Calculated properties

## 2H-tantalum ditelluride (space group P63/mmc)
r²SCAN+rVV10 results
density: 8.74 g/cm³
states at Fermi level: 0.429 per eV per atom
measured: TaTe2 (C2/m): density = 9.4 g/cm³

## PbHfO4 (space group Cmmm)
DD-r²SCANH with spin-orbit coupling results
calculated band gap: 3.2 eV

## Ba2YFeO6 (space group Fm-3m)
r2SCAN results
magnetic moment: 0.0 μB per atom

## AgI (space group P63/mmc)
r²SCAN+rVV10 results
magnetic moment: 0.0 μB per atom

## GaAs:Be ([Be] = 10^20.58 cm⁻³, growth temperature 900 °C, anion share 0.6)
HSE (33% exact exchange) defect energies in mass action results
remark: in holes, at the solubility limit
log10 of the doping limit per cm³: 20.11

## (001) PbCl2F2 surface (space group I4/mmm)
r²SCAN+rVV10 results
semilocal ionisation energy: 8.36 eV
semilocal electron affinity: 6.54 eV

## EuPt2Si2 (space group P4/nmm)
r2SCAN results
largest atomic moment: 6.70 μB
magnetisation: 0.00 T
size of the spin polarisation at Fermi level: 0.0 %
lead of parallel spins over the best other order: -9 meV per magnetic atom

## V2Au6AlC (space group P2/m), compare: mixture
PBEsol against the same mixture results
energy in PBEsol above the mixture of its competing phases: 3 meV per atom

## SnSe doped to 10^18 cm⁻³ with sodium, grown at 700 °C in 10^−2.5 bar of hydrogen with the anion chemical potential a fraction 1 of the way from the anion-poor to the anion-rich limit, and subsequently annealed at 275 °C
r²SCAN results
remark: in holes, at the solubility limit
log10 of the doping limit per cm³: 20.68

## Si in Al at 250 °C and −1.5 GPa
PBEsol results
remark: positive pressure is hydrostatic tension
solute-vacancy binding energy: 0.0627 eV
solute's relaxation volume: -2.75 Å³
attempt frequency: 2.34 THz

## AgAuBe68 (space group P-6)
r2SCAN results
calculated band gap: 0.0 eV

## GaN: the GaN(10−10) surface with 2 O and 1 H added, and 1 N removed, structure 38a25d
r2SCAN results
energy from the start: -0.65 eV